Q: What does r²SCAN give for As1 Ba2 O1 [C2/m, No. 12]?
A: The density is 4.48 g/cm³, the energy relative to the most stable decomposition products is 166 meV per atom and the cohesive energy is 4.33 eV/atom.

Task: estimate the r²SCAN result for H1 O2 Sr1 V1 [P4/mmm, No. 123].
Answer: density 5.04 g/cm³, energy relative to the most stable decomposition products -34 meV per atom and cohesive energy 5.18 eV/atom

Q: What does GGA-PBEsol give for P1 Sb3 Zr5 [P63/mcm, No. 193]?
A: The density is 7.74 g/cm³ and the N(E_F) is 0.67 per eV per atom.

Task: estimate the r2SCAN+rVV10 result for rubidium tetrafluoroaurate (RbAuF4) [I4/mcm, No. 140].
Answer: density 5.45 g/cm³, energy relative to the most stable decomposition products 11 meV per atom and cohesive energy 3.33 eV/atom
When it is measured, the density is 5.25 g/cm³ (KBrF4 type, powder, X-ray density).